compound; space group; theory; directionally averaged hole effective mass (harmonic mean) [m_e]
C2H3P; Cmc21; vdW-DF2; 2.494